{"formula": "bilayer GaSe with parallel layers in the AbbA AbbA stacking", "case": "ε_biaxial = +4%, registry given bottom first, anions in caps", "xc": "DFT (LDA)", "remark": "not checked against measurements", "total energy relative to the AbbA BccB-stacked bilayer [meV per unit cell]": 76.44, "interlayer spacing d (between the facing atomic planes) [Å]": 3.817}
{"formula": "bilayer of GaSe-type In2SeTe (Se-In-In-Te from the bottom) on GaSe-type In2SeTe (Te-In-In-Se from the bottom) midway between AbbA BccB and AbbA CaaC stacking", "case": "site letters run upward through the stack, cations lowercase and anions uppercase", "xc": "optB86b-vdW", "remark": "not checked against measurements; sensitive to the choice of valence shells", "total energy relative to the AbbA BccB-stacked bilayer [meV per unit cell]": 26.33, "interlayer spacing d (between the facing atomic planes) [Å]": 3.091}
{"formula": "a bilayer of GaSe-type Ga2SSe (S-Ga-Ga-Se from the bottom) on GaSe-type Ga2SSe (Se-Ga-Ga-S from the bottom) midway between AbbA BccB and AbbA CaaC stacking", "case": "sites lettered from the bottom, anions in capitals", "xc": "rev-vdW-DF2", "remark": "not checked against measurements; sensitive to the choice of valence shells", "total energy relative to the AbbA BccB-stacked bilayer [meV per unit cell]": 15.42, "interlayer spacing d (between the facing atomic planes) [Å]": 3.215}